DFT results

Formula  Space group  Method  Remark  Result
MoPt  P4/mmm, tetragonal  LDA (VWN)  -  theoretical band gap 0.0 eV
Ni₂PTe₂  P6₃/mmc, hexagonal  HSE06+D3(BJ)  doubtful: it includes the strain energy of another functional's geometry  formation energy -0.3 eV per atom